Q: What does PBEsol on HSE06 geometries give for N_O–F_O in beta-Ga₂O₃ in C2/m (charge +1, spin 1/2, on the O site with 3 Ga at a mean 1.91 Å and the O site with 3 Ga at a mean 1.87 Å, about C1 symmetry, nucleus: Ga with 3 O at 1.83 to 1.86 Å and 1 N at 1.89 Å, 1.89 Å from the atom with the most spin) (remark: the isotropic part lacks core polarization)?
A: The isotropic ⁶⁹Ga hyperfine coupling a is -107 MHz and the axial ⁶⁹Ga hyperfine coupling b (A∥ = a + 2b) is 2.70 MHz.

Q: What does HSE06 hybrid DFT give for Va_N–As_N in hexagonal GaN (charge 0, spin 1/2, about Cs symmetry, nucleus: Ga with 4 N at 1.92 to 1.94 Å, 6.19 Å from the atom with the most spin) (remark: the isotropic part lacks core polarization)?
A: The isotropic ⁶⁹Ga hyperfine coupling a is 56.5 MHz and the axial ⁶⁹Ga hyperfine coupling b (A∥ = a + 2b) is 4.95 MHz.

Q: What does r2SCAN on HSE06 geometries give for the P_Ga defect in zinc-blende GaAs (charge +1, spin 1/2, about C3v symmetry, nucleus: Ga with 4 As at 2.45 to 2.46 Å, 6.16 Å from the atom with the most spin, mean of 6 alike) (remark: the isotropic part lacks core polarization; in a test radical the isotropic part was over 25% off the all-electron value)?
A: The isotropic ⁶⁹Ga hyperfine coupling a is 48.8 MHz and the axial ⁶⁹Ga hyperfine coupling b (A∥ = a + 2b) is 1.51 MHz.

Task: estimate the PBEsol on HSE06 geometries result for Mg on Zn's site next to Zn on Ga's site in InGaZnO4 in P2/m (Ga and Zn ordered in rows, charge 0, spin 1/2, about C1 symmetry, nucleus: Ga with 5 O at 1.88 to 2.00 Å, 1.94 Å from the atom with the most spin) (remark: the isotropic part lacks core polarization).
Answer: isotropic ⁶⁹Ga hyperfine coupling a -46.0 MHz and axial ⁶⁹Ga hyperfine coupling b (A∥ = a + 2b) 0.28 MHz

Q: What does DD-PBE0 on HSE06 geometries give for the Va_P defect in cubic GaP (charge +2, spin 1/2, about C3v symmetry, nucleus: Ga with 4 P at 2.35 to 2.40 Å, 6.84 Å from the atom with the most spin, mean of 3 alike) (remark: this charge is never the stable one; rough, as it's sensitive to the k-mesh; the isotropic part lacks core polarization)?
A: The isotropic ⁶⁹Ga hyperfine coupling a is 7.67 MHz and the axial ⁶⁹Ga hyperfine coupling b (A∥ = a + 2b) is 1.27 MHz.